orthorhombic BaRbI3 (space group Pnma, No. 62), temperature: 250
functional: Boltzmann equation in PET-MAD, on a structure that the potential relaxed and DFT didn't
MLIP-BTE ⟨κ_lat⟩ at 250 K: 0.38 W m-1 K-1
MLIP-BTE lattice thermal conductivity κ_L in the best-conducting direction at 250 K: 0.52 W m-1 K-1
MLIP-BTE phonon thermal conductivity at 250 K, minimised over all directions: 0.22 W m-1 K-1
κ_L anisotropy (max/min) at 250 K from the phonon BTE with an ML potential: 2.40
MLIP-BTE average κ_lat at 250 K with no isotope scattering: 0.38 W m-1 K-1
mean frequency-normalised phonon linewidth at 250 K from MLIP-based Boltzmann transport: 4.3 %